Simulation summary

Na4KH5 [R-3m, No. 166]
functional: DFT (PBEsol)
θD from elastic constants: 445.4 K

CaZnF5 [C2/c, No. 15]
functional: DFT (PBEsol)
average volume per atom: 14 Å³ per atom

BaPbTe2 [R-3m, No. 166]
functional: DFT (PBEsol)
average volume per atom: 38 Å³ per atom

Si13C [I-4m2, No. 119]
functional: DFT (PBEsol)
minimum optical phonon frequency ω_min at the Γ point (imaginary modes negative): 82.29 cm-1

KGaSi [P6_3/mmc, No. 194]
functional: PET-MAD-S 1.6+D3(BJ) (machine-learned potential)
elastic stiffness constant C44: 19.24 GPa
Poisson's ratio νH in the Hill approximation: 0.185
aggregate compressional wave velocity VP: 5.180 km s⁻¹
polycrystalline transverse sound velocity: 3.220 km s⁻¹
θD from elastic constants: 356.9 K

SrCaNI [P-3m1]
functional: DFT (PBEsol)
remark: doubtful
hole effective mass mh* harmonically averaged over directions: 3.941 m_e

In2GaAlN4 [P3m1, No. 156]
functional: M06-SX
calculated minimum vertical band gap: 1.815 eV

beryllium sulphide [Fm-3m, No. 225]
functional: PET-OMat-S (machine-learned potential)
ΔEf: -0.5 eV/atom
measured: BeS (zincblende, F-43m): formation enthalpy -56 kcal/mol (298.15 K, solution calorimetry)

AuPdSb [P2_13, No. 198]
functional: hybrid DFT (HSE06)
average volume per atom: 21 Å³ per atom

titanium aluminide [P4/mmm, No. 123], in the MnAl lattice
functional: PBEsol+DMFT
largest persistent d-electron local moment in the paramagnet: 0.175 Bohr magnetons
largest instantaneous d-shell magnetic moment: 1.655 Bohr magnetons
m*/m_band: 1.182

silver(II) sulfate [I-4, No. 82]
functional: hybrid DFT (HSE06)
ΔEf: -0.8 eV/atom

LaPt2Al3 [P6/mmm]
functional: DFT-LDA
ΔEf: -1.0 eV/atom

Pb2Sb2O4BrCl [Amm2, No. 38]
functional: DFT-LDA
CBM effective mass: 0.29 m_e

Rb3KBr4F4 [Amm2]
functional: DFT (PBEsol)
CBM effective mass: 1.01 m_e

Sn2HfTe6 [C2/m, No. 12], in the Sn2TiTe6 lattice
functional: optB86b-vdW
calculated E_gap: 0.0 eV

In4GaAs3Sb2 [R3m, No. 160], under biaxial strain of +0.5% in the (11-20) plane
functional: SOGGA
minimum optical phonon frequency ω_min at the Γ point (imaginary modes negative): 25.75 cm-1

FeCu4S4 [I-42m, No. 121], +3% [001] uniaxial strain
functional: MACE-MPA-0 (machine-learned potential)
remark: without LO-TO splitting
maximum zone-center phonon frequency (no LO-TO splitting): 329 cm-1

NiSi [Pmmn]
functional: WC
DOS near EF (about ±0.2 eV): 0.233 states/eV per atom
mean magnitude of the group velocity on the Fermi surface: 4.614 10⁵ m/s

KTO [Cmmm, No. 65]
functional: BEEF-vdW
ΔE (vs. Pm-3m phase): 26.15 meV per atom

ZnHfN2 [P3m1, No. 156], +1.5% [0001] uniaxial strain
functional: DFT (r2SCAN)
mean transverse normal strain: -0.263 %

TaAlC2 [P4/mmm, No. 123]
functional: SevenNet-0 (machine-learned potential)
Voigt–Reuss–Hill shear modulus: 133.3 GPa
E_Hill: 332.8 GPa
elastic stiffness constant C11: 363.7 GPa
elastic stiffness constant C12: 130.1 GPa
elastic stiffness constant C13: 133.3 GPa
elastic stiffness constant C33: 479.6 GPa

Cs2SrPb2Se4 [C2/m], -1.5% biaxial strain in the (001) plane, other dimensions held
functional: vdW-DF-cx
calculated minimum vertical band gap: 1.128 eV

yttrium niobate [I4_1/amd, No. 141], applied [100]–[001] shear of +3%
functional: DFT (r2SCAN)
low-frequency dielectric constant: 13

Hg6S5Se [R3m, No. 160]
functional: DFT (r2SCAN)
ΔEf: -0.2 eV/atom

GeSi2 [I4_1/amd, No. 141], +2% [100] uniaxial strain
functional: PET-OMat-S (machine-learned potential)
average κL at 300 K: 58.53 W m-1 K-1
basal-plane (⊥ c) lattice thermal conductivity at T = 300 K: 68.48 W m-1 K-1
phonon thermal conductivity along the c-axis at 300 K: 38.62 W m-1 K-1
lattice thermal conductivity (κxx + κyy + κzz)/3 at 300 K with one isotope per element: 67.66 W m-1 K-1

Ba2RuZnO6 [Fm-3m, No. 225], +2% [111] uniaxial strain
functional: DFT (PBEsol)
remark: not the ground state
minimum optical phonon frequency ω_min at the Γ point (imaginary modes negative): 105.4 cm-1

SrIr2As2 [I4/mmm, No. 139]
functional: vdW-DF3-opt2
minimum optical phonon frequency ω_min at the Γ point (imaginary modes negative): 89.50 cm-1

YAlSi [P-6m2]
functional: DFT-LDA
ΔEf: -0.7 eV/atom

BaAlGaTe4 [P-42m, No. 111]
functional: DFT-LDA
remark: doubtful
low-frequency dielectric constant: 12

Mo6IrAl [Pm-3]
functional: PET-MAD-S 1.6 (machine-learned potential)
aggregate compressional wave velocity VP: 5.713 km s⁻¹
polycrystalline transverse sound velocity: 3.277 km s⁻¹
θD from elastic constants: 437.3 K

Pb3SnS4 [Amm2, No. 38]
functional: optB86b-vdW
average volume per atom: 25 Å³ per atom

AlNbO4 [Cmmm]
functional: mBEEF
CBM effective mass: 0.93 m_e